Computed values

Hf-Zr-Fe compound Hf₃ZrFe₄ in P4/mmm, no. 123, Co substituting for Fe (next to 4 Hf and 4 Zr), 1 out of 16 | r²SCAN (remark: doubtful) | energy of substitution: -0.9 eV
U-Au-Sn compound UAuSn in P6₃/mmc, no. 194, (112̄0) facet, slab thickness = 7.5 Å | LDA | E_vac − E_F: 4.2 eV
Nb4Pt in Fmmm, neutral Pt-on-Nb antisite (next to 10 Nb and 4 Pt), 35-atom cell, Nb-rich | rev-vdW-DF2 (remark: doubtful: it includes the strain energy of another functional's geometry) | defect formation enthalpy ΔH_f: 0.5 eV
Fe-Co-Ni compound FeCoNi in P4/mmm, no. 123 | MEAM (force field) (remark: without LO-TO splitting) | highest Γ-point phonon frequency: 286 cm^-1
bismuth gallium oxide (BiGaO₃) in R3̄, no. 148, (112̄0) facet, slab thickness = 7.8 Å | r2SCAN+D3(BJ)-ATM | ionisation energy: 6.3 eV
K₂MoCl₄Br₂ in C2/m, no. 12 | r²SCAN | total magnetic moment per atom: 0.2 μ_B/atom
magnesium zinc sulfide (MgZn₃S₄) in Cm, no. 8, Hg substituting for Zn (site 1 of 3), 1 out of 12 | vdW-DF-C09 (remark: doubtful: it includes the strain energy of another functional's geometry) | energy of substitution: 1.1 eV
SnGe₂Si₅ in I4̄2m, no. 121, Sb substituting for Si (next to 4 Si), 1 out of 25 | HSE06 (remark: doubtful: it includes the strain energy of another functional's geometry) | energy of substitution: 1.3 eV
Ti-Mo compound Ti₃Mo₂, film, in (0001) orientation,, ~9 Å thick ({111} of the parent cubic lattice), outermost Ti replaced by Nb | WC | N(E) within ~0.2 eV of E_F: 1.280 states/eV per atom
Ti2CuSn in P4/mmm, Au substituting for Cu, 1 in 8 | MACE-MPA-0 (machine-learned potential) | energy of substitution: -0.5 eV
VRhNi2 in P4/mmm | PBEsol | elastic stiffness coefficient c33: 376.0 GPa | elastic stiffness coefficient c44: 168.8 GPa | Poisson's ratio (Hill): 0.284 | speed of sound (longitudinal, polycrystalline): 6.639 km s⁻¹ | polycrystalline shear wave velocity: 3.645 km s⁻¹ | Θ_D (elastic): 533.6 K
tantalum niobium nitride (TaNbN₂) in P6̄m2, no. 187 | PBEsol | N(E) within ~0.2 eV of E_F: 0.084 states/eV per atom | Voigt–Reuss–Hill shear modulus: 242.9 GPa | isotropic Young's modulus in the Voigt–Reuss–Hill (VRH) scheme: 592.4 GPa | elastic stiffness coefficient c11: 639.2 GPa | elastic stiffness coefficient c12: 220.5 GPa | elastic stiffness coefficient c13: 154.2 GPa
silver gold vanadium sulfide (Ag₂AuVS₄) in I4̄2m, no. 121, (100) facet, slab thickness = 11.1 Å | PBEsol | surface formation energy: 0.2 J/m^2
Zn₂Sn₂PAs₃ in P1, no. 1 | HSE06 | calculated band-gap energy: 1.0 eV
tin oxide (Sn₂O₃) in R3̄, no. 148, freestanding sheet, 2 ML | SOGGA | average electron effective mass: 0.91 mₑ
Ti-Co-Al compound TiCo₂Al₂ in R3m, no. 160, (112̄0) facet, slab thickness = 4.1 Å | PBEsol (remark: doubtful: the cells may differ in a second way, such as a distortion that only some of them made, so their differences needn't come from the stated change) | total magnetic moment per atom: 0.3 μ_B/atom
Ca₄La₂As₃O₂ in I4/mmm, no. 139 | r²SCAN | lattice parameter along the a axis: 4.560 Å | unit-cell parameter c: 24.45 Å
La2Te5 in Cmcm, neutral Te vacancy (site 2 of 5), 28-atom cell | r2SCAN+D3(BJ) | avg. 1NN radial relaxation around the defect (+ outward, − inward): 0.054 Å | maximum change in position of a host atom: 0.155 Å
tantalum germanide (Ta₂Ge) in I4/mcm, no. 140 | HISS | N(E) within ~0.2 eV of E_F: 0.436 states/eV per atom
Sn₃Sb₂Se₆ in P3̄1m, no. 162 | PBEsol | volume: 28 Å³ per atom
tin germanide (SnGe₁₁) in P4̄m2, no. 115, neutral Ge vacancy defect (site 4 of 6), 24 atoms/cell | r²SCAN | avg. 1NN radial relaxation around the defect (+ outward, − inward): -0.106 Å | maximum change in position of a host atom: 0.125 Å
Ru2RhCo2Al5 in Pm | revTPSS (remark: doubtful: it includes the strain energy of another functional's geometry) | formation energy: -0.7 eV atom⁻¹
LaZnPO in P4/nmm, no. 129, (100) facet, slab thickness = 12.0 Å | LDA | calculated band-gap energy: 1.0 eV; vs experimental value: bulk LaZnPO (P4/nmm): band gap 1.5 eV (approximate)
BaCaMg in C2/m | SG4 | N(E) within ~0.4 eV of E_F: 1.251 states/eV per atom